Simulation summary

SevenNet-0 (machine-learned potential) gives HfO₈Ti₂Zr [#47] a formation energy of -3.21 eV atom⁻¹. LDA predicts that a freestanding sheet of S₂Ti [#164] (4 layers) has a cleaving energy of 0.42 J/m². LDA predicts that TaNb2N3 [P-6m2] (remark: doubtful: the average over energy may be far from the value at the Fermi level itself, and can even change the other way) has a density of states within about 0.4 eV of the Fermi energy of 0.112 states/eV per atom. r2SCAN+SOC gives Pb_Sb in La₅Sb₃ [#193] (1 in 12) a density of states within about 0.4 eV of the Fermi energy of 0.952 states/eV per atom. rev-vdW-DF2 gives a (001)-oriented film of Al₂GaTi₃ (about 14 Å thick ({101} on the underlying tetragonal axes), with Sn for the outermost Al) a density of states within about 0.2 eV of the Fermi energy of 0.865 states/eV per atom. PBEsol gives Pt2GeSi [P21/m] a formation energy of -0.62 eV atom⁻¹. rev-vdW-DF2 predicts that the AlB2-type B₂Lu(112̄0) surface [#191] (6.4 Å film) has a work function Φ of 3.78 eV. PBE gives the PdPtS₂(100) surface [#10] (15.3 Å film) an electron affinity of 5.31 eV. PBEsol gives AlCu₂Ga₂InO₈ [#6] a density of states within about 0.4 eV of the Fermi energy of 0.350 states/eV per atom, a DOS spin polarization near EF of -54.62 % and a highest spin magnetic moment among all atomic sites of 0.541 μ_B. PBE predicts that the CCaO(100) surface [#107] (5.4 Å film) (remark: doubtful: it includes the strain energy of another functional's geometry) has an E_surf of 0.46 J/m². PET-OMat-S (machine-learned potential) predicts that GeHfN₈Si₄ [#1] has an arithmetic mean of the Voigt and Reuss shear moduli of 87.81 GPa, a Hill Young's modulus EH of 225.9 GPa, a maximum phonon frequency at Γ (simulation cell) of 941.8 1/cm, a ΔE_mix vs. Cc GeSi₂N₄ and Cc HfSi₂N₄ of 61.72 meV per atom, a VRH Poisson's ratio of 0.286 and an isotropic aggregate VP of 7.531 km/s. vdW-DF-cx predicts that a freestanding sheet of GeS₂Se₂Sn [#6] (2 layers) has a theoretical Eg^dir of 0.323 eV.